{"compound": "wurtzite aluminium nitride", "space_group": "P6₃mc", "system": "zirconium on the aluminum site, charge state -1, S = 1, approximately C_3v symmetry", "method": "DD-PBE0 on HSE06 geometries", "combined contribution of all aluminum atoms to the net spin magnetisation [electrons]": 0.45, "combined contribution of all nitrogen atoms to the net spin magnetisation [electrons]": 0.48, "combined contribution of all zirconium atoms to the net spin magnetisation [electrons]": 1.08}